Computed values

1. ordered PbS$_{0.8}$Se$_{0.2}$ (100) (C2/m), 18.5-Å-thick slab: GGA-PBE ionization energy 4.57 eV
2. wurtzite HgS (11-20), 4.2-Å-thick slab: HSE06 ionization energy 6.18 eV; vs experiment: HgS (phase not stated): ionisation energy 5.9 eV (photoelectric threshold)
3. ordered In$_{0.25}$Ga$_{0.75}$P (11-20) (P3m1), 5.9-Å-thick slab: GGA-PBE ionization energy 5.59 eV
4. ordered Sn$_{0.25}$Si$_{0.75}$ (110) (C2/m), H-terminated 11.6 Å slab: r²SCAN ionization energy 4.94 eV